| crystal | symmetry | case | theory | result |
|---|---|---|---|---|
| Hf6TeSe3 | Amm2 | - | MGGAC | density of states within about 0.2 eV of the Fermi energy 0.268 states/eV per atom |
| NaRhGa | P4/nmm | - | PBEsol+SOC | density of states within about 0.2 eV of the Fermi energy 0.346 states/eV per atom |
| HfTiZrSn | P4mm | on the lattice of HfTiNbSn | r2SCAN+SOC | density of states within about 0.2 eV of the Fermi energy 1.185 states/eV per atom; average v_F 2.628 10⁵ m/s |
| TiTaW2 | F-43m | - | LDA | density of states within about 0.2 eV of the Fermi energy 1.046 states/eV per atom; average v_F 5.593 10⁵ m/s |
| TaWMo4 | Cmmm | - | AM05 | density of states within about 0.2 eV of the Fermi energy 0.485 states/eV per atom |
| NbTiC | Pmmn | - | HSE06 | density of states within about 0.2 eV of the Fermi energy 0.474 states/eV per atom |
| Ru3Pt2Ni | P4/mmm | - | PBEsol | density of states within about 0.2 eV of the Fermi energy 1.309 states/eV per atom |
| WCu3 | P63/mmc | on the lattice of WIr3 | LDA | density of states within about 0.2 eV of the Fermi energy 0.832 states/eV per atom |
| CrIr3 | Pm-3m | +1.5% biaxial strain in the (110) plane | v2-sregTM | density of states within about 0.2 eV of the Fermi energy 0.727 states/eV per atom; average v_F 5.478 10⁵ m/s; spin polarization around the Fermi energy 42.57 %; max. atomic spin moment m_s 2.053 Bohr magnetons |
| NbTaW2Si2 | Fmm2 | on the lattice of HfTaW2Si2 | revTPSS | density of states within about 0.2 eV of the Fermi energy 0.778 states/eV per atom |
| BaCu2 | P6/mmm | on the lattice of BaAu2 | HSE06 | density of states within about 0.2 eV of the Fermi energy 0.325 states/eV per atom; average v_F 5.946 10⁵ m/s |
| SnTe | P3m1 | - | optB88-vdW | density of states within about 0.2 eV of the Fermi energy 0.116 states/eV per atom |
| RuNi4Al5 | P4/mmm | - | r2SCAN+rVV10 | density of states within about 0.2 eV of the Fermi energy 0.460 states/eV per atom |
| Ga2Al2N3Sb | Cm | - | HSE03+SOC | density of states within about 0.2 eV of the Fermi energy 0.170 states/eV per atom |
| Ta4CuAg2 | Cmmm | - | r2SCAN+rVV10 | density of states within about 0.2 eV of the Fermi energy 0.731 states/eV per atom |
| Cu2GaZn3 | P-4m2 | on the lattice of Cu2GaAl3 | r2SCAN | density of states within about 0.2 eV of the Fermi energy 0.312 states/eV per atom; directionally averaged bare plasma frequency 8.942 eV; ω_p (basal plane) 9.050 eV; Drude ħω_p (c-axis component) 8.724 eV; ⟨ρλ⟩ (orientational average) 7.560 10⁻¹⁶ Ω m²; (ρλ)_ab 7.414 10⁻¹⁶ Ω m² |
| YNi2Zn | P6_3/mmc | - | PBEsol | density of states within about 0.2 eV of the Fermi energy 0.546 states/eV per atom; arithmetic mean of the Voigt and Reuss shear moduli 43.32 GPa; modulus of elasticity (Hill average) 113.4 GPa; second-order elastic constant C11 189.3 GPa; second-order elastic constant C12 98.19 GPa; second-order elastic constant C13 57.14 GPa |
| HfSiCSn | P3m1 | on the lattice of GeSiCSn | r2SCAN | density of states within about 0.2 eV of the Fermi energy 0.147 states/eV per atom |
| TiPd2Sn | I4/mmm | - | PBEsol | density of states within about 0.2 eV of the Fermi energy 0.523 states/eV per atom; average v_F 2.847 10⁵ m/s; arithmetic mean of the Voigt and Reuss shear moduli 26.56 GPa; modulus of elasticity (Hill average) 75.65 GPa; second-order elastic constant C11 226.2 GPa; second-order elastic constant C12 105.6 GPa |
| SrCr2C2 | I4/mmm | - | HSE06 | density of states within about 0.2 eV of the Fermi energy 0.221 states/eV per atom; spin polarization around the Fermi energy 5.71 %; arithmetic mean of the Voigt and Reuss shear moduli 51.11 GPa; modulus of elasticity (Hill average) 129.3 GPa; second-order elastic constant C11 271.5 GPa; second-order elastic constant C12 29.05 GPa |
| GeSi2C2Sn | P3m1 | +3.6% shear strain between [1-100] and [11-20] | r2SCAN | density of states within about 0.2 eV of the Fermi energy 0.122 states/eV per atom; ⟨ρλ⟩ (orientational average) 43.46 10⁻¹⁶ Ω m²; total energy per atom referenced to zero strain 5.034 meV per atom; shear stress component 2.684 GPa |
| L12 CrNi3 | - | - | r2SCAN | density of states within about 0.2 eV of the Fermi energy 1.072 states/eV per atom; average v_F 2.253 10⁵ m/s; spin polarization around the Fermi energy 77.55 %; max. atomic spin moment m_s 2.682 Bohr magnetons |
| PdBi2 | Cmce | - | LDA | density of states within about 0.2 eV of the Fermi energy 0.473 states/eV per atom |
| LaAuCuGa | R3m | - | WC | density of states within about 0.2 eV of the Fermi energy 0.716 states/eV per atom; average v_F 3.879 10⁵ m/s |